DFT results

W diffusion along the fcc Ir Σ3[1-10](112) STGB / RPBE (remark: the same calculation in r2SCAN missed its lab check) / migration energy of the substitutional tungsten–iridium vacancy complex along [1-10] 1.89 eV / migration energy of the substitutional tungsten–iridium vacancy complex along [11-1] 2.01 eV